Simulation summary

| formula | case | theory | remark | result |
|---|---|---|---|---|
| dimethylamine (DMA) on clean Ni(100) | undissociated, 1.04 molecules/nm² | rev-vdW-DF2 | the same calculation in r2SCAN+rVV10 missed its lab check | adsorption energy, negative when adsorption is favourable -1.31 eV |
| gas-phase dissociative electron attachment e⁻ + Te(NHMe)(NEtMe) → Te(NHMe)⁻ + NEtMe | - | PBE0-D3(BJ)//ωB97X-D3(BJ) | not checked against measurements | reaction threshold energy from thermochemistry at 0 K 0.19 eV |